DFT results

tetragonal Ti$_{3}$Ir$_{4}$In (space group #123), Ge$_{In}$ center, substitution level 1/4 by MS-PBEl → density of states within about 0.4 eV of the Fermi energy 0.555 states/eV per atom
Y4Au3Al (space group Pmm2), neutral Al vacancy, 32-atom cell by DFT-HSE06 → density of states within about 0.4 eV of the Fermi energy 0.642 states/eV per atom
Rh3NiB2 (space group C2/m), neutral Ni vacancy, 36-atom cell by r²SCAN-L → density of states within about 0.4 eV of the Fermi energy 0.645 states/eV per atom
tetragonal Rh$_{2}$CoAl$_{4}$ (space group #123), Ni$_{Rh}$ center (site 1 of 2), substitution level 1/8 by HISS → density of states within about 0.4 eV of the Fermi energy 0.267 states/eV per atom, spin polarisation of the electronic states near the Fermi level 21.91 %, total spin magnetic moment of the cell 3.52 Bohr magnetons, largest atomic spin magnetic moment 1.484 Bohr magnetons
rock-salt ScSe (space group #225), Mo$_{Sc}$ center, substitution level 1/16 by r²SCAN-L → density of states within about 0.4 eV of the Fermi energy 0.645 states/eV per atom
tetragonal Pt$_{2}$AuCu$_{9}$ (space group #123), V$_{Cu}^{0}$ center (site 1 of 4), simulation box of 48 atoms by DFT-HSE06 → density of states within about 0.4 eV of the Fermi energy 0.209 states/eV per atom
tetragonal Ti$_{2}$FeRh$_{2}$CuAl$_{2}$ (space group #115), Ti$_{Fe}^{0}$ center, simulation box of 32 atoms by DFT-PBEsol → density of states within about 0.4 eV of the Fermi energy 0.518 states/eV per atom, spin polarisation of the electronic states near the Fermi level 3.14 %, total spin magnetic moment of the cell 1.144 Bohr magnetons, largest atomic spin magnetic moment 0.593 Bohr magnetons
triclinic ordered Sn$_{0.5}$Ge$_{0.125}$Si$_{0.375}$ (space group #1) by DFT-HSE06 → density of states within about 0.4 eV of the Fermi energy 0.034 states/eV per atom
YCu2Ga2 (space group I4/mmm) by DFT-r2SCAN → density of states within about 0.4 eV of the Fermi energy 0.449 states/eV per atom
monoclinic Y$_{2}$Au$_{2}$SiGe (space group #8) by DFT-PBEsol (remark: doubtful: the average over energy may be far from the value at the Fermi level itself, and can even change the other way) → density of states within about 0.4 eV of the Fermi energy 0.410 states/eV per atom
monoclinic Pb$_{4}$SeS$_{2}$ (space group #12) by DFT-r2SCAN → density of states within about 0.4 eV of the Fermi energy 0.349 states/eV per atom, mixing energy relative to Pb$_{4}$S$_{3}$ and Pb$_{4}$Se$_{3}$ in the R$\bar{3}$m structure 1.291 meV per atom
orthorhombic YPt$_{2}$Ge$_{2}$ (space group #67), As$_{Ge}$ center (4-fold site), substitution level 1/12 by DFT-HSE06 → density of states within about 0.4 eV of the Fermi energy 0.417 states/eV per atom
rhombohedral Nb$_{9}$BiS$_{17}$ (space group #160) by rVV10 → density of states within about 0.4 eV of the Fermi energy 0.504 states/eV per atom
monoclinic La$_{4}$CuO$_{7}$ (space group #12) by DFT-r2SCAN → density of states within about 0.4 eV of the Fermi energy 0.062 states/eV per atom
tetragonal AuMgNNi<sub>2</sub> (space group P4/mmm), N-site As (AsN), 25% As doping by DFT-HSE06 → density of states within about 0.4 eV of the Fermi energy 0.283 states/eV per atom
rhombohedral ScZr$_{4}$Ni$_{5}$Sn$_{5}$ (space group #160), V$_{Zr}^{0}$ center (site 4 of 4), simulation box of 45 atoms by SOGGA11 → density of states within about 0.4 eV of the Fermi energy 0.616 states/eV per atom
Ti5In3 (space group P63/mcm) by DFT (LDA) → density of states within about 0.4 eV of the Fermi energy 1.221 states/eV per atom
PtPd8 (space group I4/mmm), neutral O interstitial, 27-atom cell by TASK → density of states within about 0.4 eV of the Fermi energy 1.422 states/eV per atom
hexagonal Hf$_{3}$GaN$_{2}$ (space group #194), Si$_{Ga}$ center, 25% Si-doped by DFT-HSE06 → density of states within about 0.4 eV of the Fermi energy 0.257 states/eV per atom
rhombohedral Ca$_{3}$Ni$_{7}$SiGe (space group #160) by optB86b-vdW → density of states within about 0.4 eV of the Fermi energy 0.580 states/eV per atom
cubic MgNi$_{4}$Sb (space group #216), In$_{Mg}$ center, substitution level 1/4 by DFT-r2SCAN → density of states within about 0.4 eV of the Fermi energy 0.900 states/eV per atom
half-Heusler MgPtSn by DFT-PBEsol → density of states within about 0.4 eV of the Fermi energy 0.423 states/eV per atom
trigonal Ti$_{2}$N (space group #164), C$_{N}$ center, substitution level 1/9 by DFT-r2SCAN → density of states within about 0.4 eV of the Fermi energy 0.766 states/eV per atom
cubic Ti$_{6}$PdSn (space group #200), Ti$_{Sn}^{0}$ center, simulation box of 32 atoms by r²SCAN+D3(BJ)-ATM+SOC → density of states within about 0.4 eV of the Fermi energy 1.279 states/eV per atom
trigonal Ca$_{2}$Au$_{2}$AsSb (space group #156), Au$_{As}^{0}$ center, simulation box of 24 atoms by DFT-r2SCAN → density of states within about 0.4 eV of the Fermi energy 0.159 states/eV per atom
orthorhombic SrAg$_{2}$Al$_{5}$ (space group #71), Au$_{Ag}$ center, substitution level 1/8 by DFT-r2SCAN → density of states within about 0.4 eV of the Fermi energy 0.274 states/eV per atom
cubic Zr$_{6}$PtPd (space group #200), Ti$_{Zr}$ center, substitution level 1/24 by DFT-r2SCAN → density of states within about 0.4 eV of the Fermi energy 1.065 states/eV per atom
SnGe7 (space group R3) by DFT (LDA) → density of states within about 0.4 eV of the Fermi energy 0.230 states/eV per atom
tetragonal TiNb$_{2}$Ga$_{2}$ (space group #127), Ta$_{Ti}$ center, substitution level 1/6 by DFT-r2SCAN → density of states within about 0.4 eV of the Fermi energy 0.665 states/eV per atom
cubic BaNiSn (space group #198) by DFT-HSE06 → density of states within about 0.4 eV of the Fermi energy 0.281 states/eV per atom
Mg4Au5Al (space group P4/mmm), neutral Au vacancy (site 1 of 3), 40-atom cell by BEEF-vdW (remark: doubtful) → density of states within about 0.4 eV of the Fermi energy 0.263 states/eV per atom
tetragonal Au$_{2}$Cu$_{3}$ (space group #83), Pt$_{Au}$ center, substitution level 1/12 by r²SCAN+rVV10 → density of states within about 0.4 eV of the Fermi energy 0.265 states/eV per atom